## CdAt2 (No. 164), nanosheet, 3 layers thick
TPSS results
electron affinity: 4.01 eV

## CdBeSe2(1 0 0) surface (No. 31), slab thickness = 11.7 Å
WC results
electron affinity: 3.83 eV

## PtTeCl2, neutral Te vacancy in a sheet, 32-atom cell
r²SCAN+D3(BJ)-ATM results
remark: doubtful
electron affinity: 5.13 eV

## MnS6F2 (No. 12), nanosheet, 2 layers thick
r²SCAN+rVV10 results
remark: not the ground state
electron affinity: 4.11 eV

## BiCuBaTe3(0 1 0) surface (No. 11), slab thickness = 8.8 Å
r2SCAN meta-GGA results
electron affinity: 3.23 eV

## germanium (Ge) (No. 96), (1 0 0) surface, slab thickness 11.9 Å, H-passivated
DFT (PBEsol) results
electron affinity: 3.98 eV

## KMnF3 (P21/m), (100) surface, 8.8 Å film
HSEsol results
remark: not the ground state
electron affinity: 1.91 eV

## TiMo4S8Se2, Fe substituting for Mo (site 2 of 4) in a sheet, 1 in 8
HSEsol results
remark: doubtful: the run may have ended in a false, metastable or unconverged electronic or spin state
electron affinity: 5.00 eV

## Y2Sc2AlN5 (C2/m), (110) surface, 12.1 Å film
r²SCAN+rVV10 results
electron affinity: 2.16 eV

## Hf2SnSe6 (P-31m), sheet, 1 layer
rVV10 results
electron affinity: 5.80 eV

## La2SeF2Cl2 (No. 166), nanosheet, 1-layer
r²SCAN+rVV10 results
electron affinity: 3.90 eV

## cadmium(II) oxide (CdO) (No. 223), (1 1 1) surface, slab thickness = 7.2 Å
HSE06 hybrid DFT results
electron affinity: 4.31 eV